DFT results

| Compound | Symmetry | System | observed | Functional | Remark | Result |
|---|---|---|---|---|---|---|
| GeSiO4 | Cmmm | (010)-oriented surface, 12.3 Å thick | - | DFT (PBEsol) | - | ionization energy 7.81 eV |
| Sb2SSeTe | R3m | two-dimensional (2D) nanosheet, N = 3 layers | - | PBE+D3 | - | calculated smallest direct gap 0.239 eV |
| InGaN2 | P-4m2 | neutral In vacancy, under -0.5% of biaxial strain in the (001) plane (on the ordered crystal's own axes), 32-atom cell | - | DFT-LDA | - | net spin moment of the cell 3 μB; largest spin moment on one atom 0.663 μB |
| Na2Li2SeS3 | P3m1 | - | - | DFT (PBE) | - | formation energy -0.85 eV per atom |
| Sr2TiSnO6 | I4/m | (100) surface, 8.5 Å film | - | PBE0 | - | ionization energy 7.53 eV |
| As4P3Br3 | Cm | - | - | PBEsol+D3 | - | calculated smallest direct gap 0.368 eV |
| TiBiScRuO6 | R3 | - | - | DFT (PBE) | doubtful: it includes the strain energy of another functional's geometry | formation energy -1.99 eV per atom |
| Hf2ZrSe6 | P-31m | sheet, 4 layers | - | PBE+D3(BJ) | - | cleavage energy 0.46 J/m² |
| Sc3In2N5 | R-3m | - | - | SevenNet-0 (machine-learned potential) | - | volume 12.0 Å³ per atom |
| η-AuSn4 | Ccce | (001)-oriented surface, 13.3 Å thick | - | DFT (PBE) | - | work function 4.24 eV |
| alpha-Si3N4 | P31c | - | a = 7.753, c = 5.618 Å (α, X-ray diffraction) | DFT (r2SCAN) | - | lattice constant a 7.751 Å; lattice constant c 5.618 Å |
| SrCo2As2 | I4/mmm | (101) surface, 3.7 Å film | - | MACE-MPA-0 (machine-learned potential) | - | surface energy 0.99 J/m² |